Computed values

We ran TASK on r2SCAN geometries on Se-substituted AlAs (F-43m, 3.12% Se occupancy on the As site, 6.8×10²⁰ cm⁻³) (periodic charge-neutral doping, pristine r2SCAN lattice constants, SOC not included) (remark: not checked against measurements) and found that its band velocity renormalization v/v_undoped at the Fermi surface (corrected for Brillouin-zone folding) is 1.01, its unfolded spectral weight at the Fermi wave vector kF is 92 %, its Se band character at EF is 3.4 % and its contribution of the replaced host atom to the band at the Fermi surface before doping is 1.4 %.
When SiC (polytype 3C, space group F-43m, dopant Tl, C-site dopant occupancy 3.12%, concentration 1.5×10²¹ cm⁻³) (periodic charge-neutral doping, pristine r2SCAN lattice constants, SOC not included) is calculated with r²SCAN (remark: not checked against measurements), the normalized valence-band group velocity (to the undoped band), corrected for dopant-superlattice folding, at the one-hole-per-dopant level is 0.94, the unfolded VB spectral weight retention at the one-hole-per-dopant level is 68 %, the valence-band weight on Tl at the depth one hole per dopant would empty the band to is 0.9 % and the original-atom share of the valence band before doping at the one-hole-per-dopant level is 2.3 %.
We ran LAK on r2SCAN+rVV10 geometries on HfS2 (P-3m1) with Br on 1.04% of the S sites (3.1×10²⁰ cm⁻³) (bulk layered crystal, periodic array of neutral dopants, at the undoped r2SCAN+rVV10 lattice, no spin-orbit coupling) (remark: not checked against measurements) and found that its band velocity renormalization v/v_undoped at the Fermi surface (corrected for Brillouin-zone folding) is 0.97, its unfolded spectral weight at the Fermi wave vector kF is 78 %, its Br band character at EF is 0.2 % and its contribution of the replaced host atom to the band at the Fermi surface before doping is 0.2 %.
We ran r²SCAN on As-doped β-Ga2O3 (C2/m, 1.67% of Ga sites substituted, 6.3×10²⁰ cm⁻³) (periodically repeated neutral dopants, site with 6 O neighbors and point symmetry m, r2SCAN lattice constants of the pristine host, no SOC) (remark: not checked against measurements; another form is close in energy, and other methods may prefer it) and found that its CB velocity ratio (doped/undoped, corrected for zone folding, at the EF expected for 1 e⁻ per dopant) is 0.96, its unfolded conduction band (CB) weight at the Fermi level for an electron density equal to the dopant density is 93 %, its relative As weight in conduction-band states at the one-electron-per-dopant filling level is 1.0 % and its projected weight of the undoped conduction band on the atom to be replaced, at the level one electron per dopant would reach is 0.9 %.
We ran r²SCAN on α-Ga2O3 (R-3c) doped with Ta on 1.56% of the Ga sites (6.5×10²⁰ cm⁻³) (q = 0 dopants in a periodic supercell, undoped-host r2SCAN lattice parameters, 1 site symmetry, scalar-relativistic) (remark: not checked against measurements; another form is close in energy, and other methods may prefer it) and found that its band velocity renormalization v/v_undoped at the Fermi surface (corrected for Brillouin-zone folding) is 0.98, its unfolded spectral weight at the Fermi wave vector kF is 98 %, its Ta band character at EF is 0.8 % and its contribution of the replaced host atom to the band at the Fermi surface before doping is 0.8 %.
When ZnTe (F-43m) with N on 3.12% of the Te sites (5.6×10²⁰ cm⁻³) (periodic array of neutral dopants, at the undoped r2SCAN+rVV10 lattice, no spin-orbit coupling) is calculated with TASK on r2SCAN geometries (remark: not checked against measurements), the band velocity renormalization v/v_undoped at the Fermi surface (corrected for Brillouin-zone folding) is 0.95, the unfolded spectral weight at the Fermi wave vector kF is 90 %, the N band character at EF is 1.0 % and the contribution of the replaced host atom to the band at the Fermi surface before doping is 2.6 %.
We ran LAK on r2SCAN geometries on InGaZnO4 (R3m) with Nb on 6.25% of the In sites (7.7×10²⁰ cm⁻³) (crystal with Ga and Zn in separate layers, periodic array of neutral dopants, at the undoped r2SCAN lattice, site symmetry 3m, no spin-orbit coupling) (remark: not checked against measurements; another form is close in energy, and other methods may prefer it) and found that its band velocity renormalization v/v_undoped at the Fermi surface (corrected for Brillouin-zone folding) is 0.97, its unfolded spectral weight at the Fermi wave vector kF is 95 %, its Nb band character at EF is 2.8 % and its contribution of the replaced host atom to the band at the Fermi surface before doping is 1.8 %.
We ran HSE06 on r2SCAN geometries on S-substituted SiGe (F-43m, 1.56% S occupancy on the Si site, 3.7×10²⁰ cm⁻³) (chemically ordered alloy, ordered neutral dopants, lattice constants fixed at pristine r2SCAN values, dopant site symmetry -43m, SOC neglected) (remark: not checked against measurements; another form is close in energy, and other methods may prefer it; its carriers are neither clearly free nor bound) and found that its CB velocity ratio (doped/undoped, corrected for zone folding, at the EF expected for 1 e⁻ per dopant) is 0.97, its unfolded conduction band (CB) weight at the Fermi level for an electron density equal to the dopant density is 82 %, its relative S weight in conduction-band states at the one-electron-per-dopant filling level is 2.7 % and its projected weight of the undoped conduction band on the atom to be replaced, at the level one electron per dopant would reach is 0.7 %.
When InN:Si (P6_3mc, N_Si = 4.5×10²⁰ cm⁻³, substitutional on 1.39% of the In sublattice) (periodic charge-neutral doping, pristine r2SCAN lattice constants, SOC not included) is calculated with TASK on r2SCAN geometries (remark: not checked against measurements), the band velocity renormalization v/v_undoped at the Fermi surface (corrected for Brillouin-zone folding) is 0.99, the unfolded spectral weight at the Fermi wave vector kF is 98 %, the Si band character at EF is 0.3 % and the contribution of the replaced host atom to the band at the Fermi surface before doping is 0.5 %.
When Zn-substituted GaSb (F-43m, 3.12% Zn occupancy on the Ga site, 5.5×10²⁰ cm⁻³) (without spin-orbit coupling, r2SCAN+rVV10 cell size and shape kept as before doping, periodically spaced neutral dopants) is calculated with r²SCAN (remark: not checked against measurements), the band velocity renormalization v/v_undoped at the Fermi surface (corrected for Brillouin-zone folding) is 1, the unfolded spectral weight at the Fermi wave vector kF is 97 %, the Zn band character at EF is 1.4 % and the contribution of the replaced host atom to the band at the Fermi surface before doping is 0.7 %.
We ran HSE06 on r2SCAN geometries on Se-substituted BAs (F-43m, 1.56% Se occupancy on the As site, 5.7×10²⁰ cm⁻³) (periodic charge-neutral doping, pristine r2SCAN lattice constants, SOC not included) (remark: not checked against measurements) and found that its band velocity renormalization v/v_undoped at the Fermi surface (corrected for Brillouin-zone folding) is 0.97, its unfolded spectral weight at the Fermi wave vector kF is 81 %, its Se band character at EF is 5.5 % and its contribution of the replaced host atom to the band at the Fermi surface before doping is 0.9 %.
When SiC (polytype 3C, space group F-43m, dopant Tl, C-site dopant occupancy 6.25%, concentration 3.0×10²¹ cm⁻³) (periodic charge-neutral doping, pristine r2SCAN lattice constants, SOC not included) is calculated with TASK on r2SCAN geometries (remark: not checked against measurements), the normalized valence-band group velocity (to the undoped band), corrected for dopant-superlattice folding, at the one-hole-per-dopant level is 1, the unfolded VB spectral weight retention at the one-hole-per-dopant level is 56 %, the valence-band weight on Tl at the depth one hole per dopant would empty the band to is 0.6 % and the original-atom share of the valence band before doping at the one-hole-per-dopant level is 4.5 %.
When SiC (polytype 3C, space group F-43m, dopant Mn, Si-site dopant occupancy 3.12%, concentration 1.5×10²¹ cm⁻³) (periodic charge-neutral doping, pristine r2SCAN lattice constants, SOC not included) is calculated with TASK on r2SCAN geometries (remark: not checked against measurements), the CB velocity ratio (doped/undoped, corrected for zone folding, at the EF expected for 1 e⁻ per dopant) is 0.90, the unfolded conduction band (CB) weight at the Fermi level for an electron density equal to the dopant density is 84 %, the relative Mn weight in conduction-band states at the one-electron-per-dopant filling level is 15 % and the projected weight of the undoped conduction band on the atom to be replaced, at the level one electron per dopant would reach is 2.3 %.
We ran TASK on r2SCAN geometries on Hg-substituted InAs (F-43m, 3.12% Hg occupancy on the In site, 5.6×10²⁰ cm⁻³) (without spin-orbit coupling, r2SCAN+rVV10 cell size and shape kept as before doping, periodically spaced neutral dopants) (remark: not checked against measurements) and found that its band velocity renormalization v/v_undoped at the Fermi surface (corrected for Brillouin-zone folding) is 1, its unfolded spectral weight at the Fermi wave vector kF is 87 %, its Hg band character at EF is 4.6 % and its contribution of the replaced host atom to the band at the Fermi surface before doping is 0.8 %.
When Zn2SnO4 (P4122):W_Zn 6.25%, 1.5×10²¹ cm⁻³ (periodic neutral impurity centers of point group 2, first coordination shell of 6 O, pristine r2SCAN lattice vectors, non-SOC calculation) is calculated with TASK on r2SCAN geometries (remark: not checked against measurements), the band velocity renormalization v/v_undoped at the Fermi surface (corrected for Brillouin-zone folding) is 0.97, the unfolded spectral weight at the Fermi wave vector kF is 97 %, the W band character at EF is 2.3 % and the contribution of the replaced host atom to the band at the Fermi surface before doping is 0.9 %.
We ran HSE06 on r2SCAN geometries on BAs (F-43m) with 6.25% of the B atoms replaced by Be (2.3×10²¹ cm⁻³) (periodic charge-neutral doping, pristine r2SCAN lattice constants, SOC not included) (remark: not checked against measurements) and found that its band velocity renormalization v/v_undoped at the Fermi surface (corrected for Brillouin-zone folding) is 1, its unfolded spectral weight at the Fermi wave vector kF is 84 %, its Be band character at EF is 5.3 % and its contribution of the replaced host atom to the band at the Fermi surface before doping is 2.8 %.
We ran LAK on r2SCAN geometries on BP (F-43m) with Te on 6.25% of the P sites (2.7×10²¹ cm⁻³) (periodic array of neutral dopants, at the undoped r2SCAN lattice, no spin-orbit coupling) (remark: not checked against measurements) and found that its band velocity renormalization v/v_undoped at the Fermi surface (corrected for Brillouin-zone folding) is 1, its unfolded spectral weight at the Fermi wave vector kF is 98 %, its Te band character at EF is 8.7 % and its contribution of the replaced host atom to the band at the Fermi surface before doping is 4.0 %.
We ran r²SCAN on AlP (F-43m) with 6.25% of the Al atoms replaced by Cd (1.5×10²¹ cm⁻³) (periodic charge-neutral doping, pristine r2SCAN lattice constants, SOC not included) (remark: not checked against measurements; the mass is rough, as the band is strongly mixed) and found that its band velocity renormalization v/v_undoped at the Fermi surface (corrected for Brillouin-zone folding) is 0.94.
We ran LAK on r2SCAN geometries on InAlP2 (P-4m2) with Mg on 12.5% of the In sites (1.4×10²¹ cm⁻³) (ordered alloy, periodic array of neutral dopants, at the undoped r2SCAN lattice, no spin-orbit coupling) (remark: not checked against measurements) and found that its band velocity renormalization v/v_undoped at the Fermi surface (corrected for Brillouin-zone folding) is 0.91, its unfolded spectral weight at the Fermi wave vector kF is 89 %, its Mg band character at EF is 1.2 % and its contribution of the replaced host atom to the band at the Fermi surface before doping is 2.2 %.
We ran TASK on r2SCAN geometries on Al_Mg-doped MgZnO2 (Pmc2_1, 3.12% of Mg sites, 6.6×10^20 cm^-3) (ordered alloy, periodic dopants in charge state q = 0, undoped lattice parameters from r2SCAN, w/o SOC) (remark: not checked against measurements) and found that its band velocity renormalization v/v_undoped at the Fermi surface (corrected for Brillouin-zone folding) is 1, its unfolded spectral weight at the Fermi wave vector kF is 98 %, its Al band character at EF is 0.6 % and its contribution of the replaced host atom to the band at the Fermi surface before doping is 0.3 %.
We ran r²SCAN on Ge-substituted BP (F-43m, 1.56% Ge occupancy on the P site, 6.7×10²⁰ cm⁻³) (periodic charge-neutral doping, pristine r2SCAN lattice constants, SOC not included) (remark: not checked against measurements) and found that its band velocity renormalization v/v_undoped at the Fermi surface (corrected for Brillouin-zone folding) is 0.94, its unfolded spectral weight at the Fermi wave vector kF is 84 %, its Ge band character at EF is 5.5 % and its contribution of the replaced host atom to the band at the Fermi surface before doping is 0.9 %.
We ran r²SCAN on anatase TiO2 (I41/amd) with F on 3.12% of the O sites (1.8×10²¹ cm⁻³) (periodic array of neutral dopants, at the undoped r2SCAN lattice, no spin-orbit coupling) (remark: not checked against measurements) and found that its band velocity renormalization v/v_undoped at the Fermi surface (corrected for Brillouin-zone folding) is 0.95, its unfolded spectral weight at the Fermi wave vector kF is 97 %, its F band character at EF is 0.1 % and its contribution of the replaced host atom to the band at the Fermi surface before doping is 0.1 %.
When AlAs (F-43m) with 6.25% of the Al atoms replaced by Cd (1.4×10²¹ cm⁻³) (periodic charge-neutral doping, pristine r2SCAN lattice constants, SOC not included) is calculated with r²SCAN (remark: not checked against measurements; the mass is rough, as the band is strongly mixed), the band velocity renormalization v/v_undoped at the Fermi surface (corrected for Brillouin-zone folding) is 0.96.
When S-site-doped 2H-MoS2 (P63/mmc) with an atomic ratio Se/(S + Se) of 2.08% (7.7×10²⁰ cm⁻³) (layered bulk, neutral dopants in a periodic supercell, undoped r2SCAN+rVV10 lattice parameters, without SOC) is calculated with TASK on r2SCAN+rVV10 geometries (remark: not checked against measurements), the CB velocity ratio (doped/undoped, corrected for zone folding, at the EF expected for 1 e⁻ per dopant) is 1.02, the unfolded conduction band (CB) weight at the Fermi level for an electron density equal to the dopant density is 96 %, the relative Se weight in conduction-band states at the one-electron-per-dopant filling level is 0.7 % and the projected weight of the undoped conduction band on the atom to be replaced, at the level one electron per dopant would reach is 0.6 %.